Simulation summary

- InGaZnO4 (P2/m), Se on O's site, with its cations ordered, on the O site with 1 Ga + 3 In neighbours at a mean 2.15 Å, net spin 0 μB at charge +4 and 1 μB at charge +3: r2SCAN meta-GGA (remark: it has rearranged away from the named sites; one charge is never the lowest (negative U); an unsure charge correction; such values missed their lab check) effective harmonic phonon energy of the q = +4 potential energy curve in the +4/+3 configuration coordinate diagram 31 meV, effective harmonic phonon energy of the q = +3 potential energy curve in the +4/+3 configuration coordinate diagram 16 meV
- amorphous Ga2O3 (a-Ga2O3), Ga atom (bonded to 5 O; to 4 O without the defect; 3.34 Å from the defect) at an O vacancy holding one H (charge -1; as H on metal; the missing O was bonded to 3 Ga; nearest metals Ga at 1.6 Å, Ga at 1.6 Å, Ga at 2.1 Å, Ga at 3.3 Å and Ga at 3.4 Å): LAK on r2SCAN geometries (remark: such values missed their lab check; a learned potential made the glass; metals trap two of the electrons, and in HSE06 such forms are almost never as stable as charge +1) ⁷¹Ga quadrupole coupling constant (C_Q) 11.3 MHz
- HfCp(NMe2)3 adsorbed on bare α-quartz SiO2(0001), closed by siloxane bridges, coverage 0.70 per nm², intact: r2SCAN+rVV10 shortest nonbonded H···O distance between adsorbate H and surface O 2.49 Å, largest change in Hf–C bond distance upon adsorption -0.041 Å, largest change in Hf–N bond distance upon adsorption 0.021 Å
- monoclinic hafnium oxide (P21/c, monoclinic), (V_O–In_Hf) defect complex, charge -2, spin 1/2, on the O site with 3 Hf at a mean 2.08 Å, about C1 symmetry, nucleus: Hf with 7 O at 2.08 to 2.23 Å, 3.33 Å from the atom with the most spin: PBEsol on HSE06 geometries (remark: hardly checked against measurements for such a metal; the orbital term is left out, and may be large; the isotropic part lacks core polarization) ¹⁷⁷Hf isotropic hyperfine parameter a_iso -7.51 MHz, b(¹⁷⁷Hf) in A∥ = a + 2b 3.62 MHz
- gaseous TiF2, name: titanium difluoride: ωB97X-D3(BJ) center-to-ligand Ti-F separation 1.807 Å, F-Ti-F bond angle 141 deg
- decomposition of surface-bound CHOH to surface-bound HCO and hydrogen adatom on Mo(110): RPBE//rev-vdW-DF2 energy barrier for the surface reaction from the adsorbed initial state 0.70 eV
- dissociative electron ionisation of an isolated TiF4(AsH3) molecule giving neutral TiF3(AsH3), F⁺ and 2 outgoing electrons: PBE0-D3(BJ)//ωB97X-D3(BJ) (remark: not checked against measurements) thermochemical threshold at 0 K 22.84 eV
- non-crystalline In-Zn oxide of metal composition In:Zn = 1:3, Zn atom (bonded to 4 O; 2.68 Å from the defect) (the lower in coupling of 2 such) at interstitial H (charge +1; as a hydroxyl; nearest metals Zn at 2.5 Å, Zn at 2.5 Å, Zn at 2.5 Å, Zn at 2.6 Å and Zn at 2.7 Å): LAK on r2SCAN geometries (remark: such values missed their lab check; a learned potential made the glass; the sign means little, as η is near 1) electric quadrupole interaction constant C_Q(⁶⁷Zn) -17.1 MHz
- decomposition of surface-bound HCOOH to surface-bound CHOH and oxygen adatom on Ru(10-11): r2SCAN+rVV10//rev-vdW-DF2 (remark: not checked against measurements) ΔE_r (each adsorbed species calculated separately) -0.72 eV
- gaseous RhF, name: rhodium monofluoride: ωB97M-V without VV10//ωB97X-D3(BJ) (remark: not checked against measurements) α_iso (static, electronic) 4.32 Å³
- c-silicon, (Sn_Si–S_Si) defect complex, net spin 0 μB at charge +2 and 1 μB at charge +1: r2SCAN meta-GGA (remark: such values missed their lab check) photoluminescence linewidth at 0 K for recombination of a conduction-band electron with the defect in charge state +2 0.06 eV, photoluminescence linewidth at 0 K for recombination of a valence-band hole with the defect in charge state +1 0.07 eV
- gaseous Ru(CO)3(PH3), name: tricarbonyl(phosphine)ruthenium: ωB97M-V//ωB97X-D3(BJ) contribution of ruthenium 4d atomic orbitals to the molecular orbital that loses an electron on vertical ionization 77 %, contribution of ruthenium 5s atomic orbitals to the molecular orbital that loses an electron on vertical ionization 8 %, contribution of carbon 2p atomic orbitals to the molecular orbital that loses an electron on vertical ionization 7 %, contribution of oxygen 2p atomic orbitals to the molecular orbital that loses an electron on vertical ionization 6 %, RMS radius of the orbital vacated by vertical ionization 1.4 Å
- adsorbate-free W(110), surface W atom (bonded to 10 W, and to 2 O of the adsorbate; 0.1 Å above the adsorbate-free surface's top heavy atom) beside reacted RuO4 (split into Ru (on W) and 4 × O (on W)), coverage 0.88 per nm²: r2SCAN ΔSCF on r2SCAN+rVV10 geometries (remark: its lab check passed, but had no case like this; other products may be lower) E_B(W 4f7/2) (E_F = 0, calibrated to one experimental line) 31.62 eV, XPS chemical shift of W 4f7/2 from the substrate component 0.23 eV, W 4f7/2 initial-state shift vs. the substrate line 0.37 eV, relaxation contribution to the W 4f7/2 chemical shift with respect to the substrate peak -0.14 eV
- H-terminated Si(001)-(2×1) under +3.0% in-plane strain, reaction C (second layer) + Si (top layer) → C (top layer) + Si (second layer) (direct exchange between the top two layers; the two bonded atoms swap places directly, with no adatom or vacancy to help), 2.51 nm² cell: RPBE//r2SCAN+rVV10 (remark: not checked against measurements) reaction energy -0.67 eV
- the first transition state in the aqueous cleavage of the Ge-Si bond of Ge(SiH3)(OH)2-SiH3 (a cluster model of SiGe) by NH2O⁻, 3 further explicit waters, etchant at 1 mol/L, associative path; at this point: Ge-O forms and H transfer: ωB97M-V/SMD//B3LYP-D4 bond order (Wiberg) of the Ge–Si linkage to the departing fragment 0.94, intrinsic atomic orbital partial charge on the central germanium atom 0.85 e, leaving-silicon IAO charge 0.40 e, Wiberg bond index of the forming Ge–O bond 0.05
- amorphous Si3N4, surface groups: 4.3 NH2/nm² + 4.3 NH/nm², reaction N-H* + Hf(NEtMe)4 → N-Hf(NEtMe)3* + HNEtMe (Hf(NEtMe)4 = tetrakis(ethylmethylamido)hafnium) at a full inhibitor layer of butanal (bound by butanal → C4H8O*; 0.9 per nm²), 1.16 nm² cell: optB88-vdW//r2SCAN+rVV10 (remark: not checked against measurements; its edge-sharing tetrahedra may be unusually reactive; one patch of a glass that a learned potential made; the slab has a lower form) E_TS relative to the separated reactants -0.98 eV, shift of the transition-state energy by the inhibitor, inhibited less uninhibited surface, each at its best site -0.02 eV, ΔE_rxn (separated reactants → adsorbed products) -1.59 eV, reaction energy from the separated reactants to the separated products -1.06 eV
- bare Cu(111), trimethylaluminium adsorbed on a full inhibitor layer of acetic acid (bound by AcOH → C2H3O2* + ½ H2; 6.7 per nm²), less one molecule per cell,, 1.48 nm² cell, gas at 10 Pa: transition-state theory on rev-vdW-DF2//r2SCAN+rVV10 (remark: not checked against measurements; the inhibitors move aside, over an unknown barrier; with estimated vibrations) log₁₀ of the equilibrium fractional surface coverage of the undissociated molecule at 250 °C, reactions excluded -5.3
- N_O in amorphous In-Ga-Zn-O (In:Ga:Zn = 5:1:3), mean over sites: HSE06 (relaxed in HSE06) (remark: a learned potential made the glass; not checked against measurements, and a related check on crystals missed) (1+/0) thermodynamic transition level below the conduction band edge 0.56 eV, (0/1−) thermodynamic transition level below the conduction band edge 0.58 eV, (1+/1−) thermodynamic transition level above the valence band edge 1.58 eV, (1+/0) thermodynamic transition level above the valence band edge 1.60 eV, (0/1−) thermodynamic transition level above the valence band edge 1.58 eV
- β-phase Ga2O3 (C2/m) at a doping level of 3.2×10²¹ cm⁻³ (Zr substituting for 8.33% of the Ga atoms), periodic array of neutral dopants, site beside 6 O, at the undoped r2SCAN lattice, no spin-orbit coupling: LAK on r2SCAN geometries (remark: not checked against measurements; the mass is rough, as the band is strongly mixed) band velocity renormalization v/v_undoped at the Fermi surface (corrected for Brillouin-zone folding) 0.72
- MnP-type rhodium monoarsenide, r2SCAN structure, axes b < a < c: LAK ballistic conductance per unit area across the (111) plane 0.368 ×10¹⁵ S/m²
- gas-phase dissociative ionization e⁻ + WO2(OiPr)2 → WO(OiPr)2 + O⁺ + 2 e⁻: ωB97M-V//ωB97X-D3(BJ) (remark: not checked against measurements) thermochemical threshold at 0 K 20.58 eV
- Cl-covered Si(001)-2×1, reaction GeH4(g) + Cl* → GeH3* + HCl(g) (exchange with a surface group; the two bonds swap partners) at a surface Ge atom next to Si, 2.36 nm² cell: transition-state theory on HSE06-D3(BJ)//r2SCAN+rVV10 (remark: not checked against measurements) decadic logarithm of the rate per available site in 1/s, from the gas phase over the barrier, at 1 Torr and 400 °C -7.0, decadic logarithm of the rate per available site in 1/s, from the gas phase over the barrier, at 1 Torr and 600 °C -4.6, decadic logarithm of the rate per available site in 1/s, from the gas phase over the barrier, at 1 Torr and 800 °C -3.1, decadic logarithm of the rate per available site in 1/s, from the gas phase over the barrier, at 1 Torr and 1000 °C -2.0
- clean (2×2)-reconstructed AlN(000-1) with aluminum adatoms, reaction GaCH3(g) → GaCH3* (adsorption of a growth species), 1.00 nm² cell: HSE06-D3(BJ)//r2SCAN+rVV10 (remark: not checked against measurements) adsorption energy E_ads (negative if bound) -2.74 eV
- dissociative attachment of an electron to an isolated TaF5(py) molecule to give TaF4(py) and an atomic fluorine anion, py: pyridine: B2GP-PLYP-D3(BJ)//ωB97X-D3(BJ) (remark: not checked against measurements) thermochemical threshold at 0 K 3.01 eV